| formula | symmetry | theory | result |
|---|---|---|---|
| Ag4Ba3Ge2 | C2/m, no. 12 | r2SCAN meta-GGA | mean Bader effective charge Q_B of Ba 1.29 e; mean Bader effective charge Q_B of Ag -0.54 e; mean Bader effective charge Q_B of Ge -0.87 e |
| Au2La4O | Cmce, no. 64 | r2SCAN meta-GGA | mean Bader effective charge Q_B of La 1.39 e; mean Bader effective charge Q_B of Au -2.06 e; mean Bader effective charge Q_B of O -1.45 e |
| IrYH5 | Immm, no. 71 | r2SCAN meta-GGA | mean Bader effective charge Q_B of Y 2.06 e; mean Bader effective charge Q_B of Ir -0.29 e; mean Bader effective charge Q_B of H -0.35 e |
| Al16Ir7Mg6 | Fm-3m, no. 225 | r2SCAN meta-GGA | mean Bader effective charge Q_B of Mg 1.54 e; mean Bader effective charge Q_B of Ir -5.37 e; mean Bader effective charge Q_B of Al 1.77 e |
| Na2OHCl | P2_1/m, no. 11 | r2SCAN meta-GGA | mean Bader effective charge Q_B of Na 0.88 e; mean Bader effective charge Q_B of O -1.40 e; mean Bader effective charge Q_B of H 0.52 e; mean Bader effective charge Q_B of Cl -0.88 e |
| BaSc2O4 | Fd-3m | r2SCAN meta-GGA | mean Bader effective charge Q_B of Ba 1.51 e; mean Bader effective charge Q_B of Sc 2.09 e; mean Bader effective charge Q_B of O -1.42 e |
| CoMg6Te2 | P-62m, no. 189 | r2SCAN meta-GGA | mean Bader effective charge Q_B of Mg 1.46 e; mean Bader effective charge Q_B of Co -4.90 e; mean Bader effective charge Q_B of Te -1.93 e |
| Tl4Er3ScS8 | R-3m | r²SCAN+rVV10 | mean Bader effective charge Q_B of Tl 0.62 e; mean Bader effective charge Q_B of Er 1.95 e; mean Bader effective charge Q_B of Sc 1.88 e; mean Bader effective charge Q_B of S -1.28 e |